Simulation summary

* cubic EuRu4P12 in Im-3, Os replacing Ru, site fraction 1/8: r²SCAN (remark: doubtful: it includes the strain energy of another functional's geometry) substitution energy 0.28 eV
* rhombohedral ordered Ge0.125Si0.875 in R3, As replacing Si (site 1 of 3), -1.5% equibiaxial strain in (0001) ∥ cubic {111}, replacing 1 in every 28: LDA (remark: doubtful: it includes the strain energy of another functional's geometry) substitution energy 0.15 eV
* rhombohedral ordered CoSi0.25Ge0.75 in R3, Sb replacing Si, site fraction 1/4: PET-OMAD-S (machine-learned potential) substitution energy 2.01 eV
* rhombohedral ordered Hg0.5Zn0.5Te in R3m, Ga replacing Zn, site fraction 1/7: r²SCAN substitution energy 1.09 eV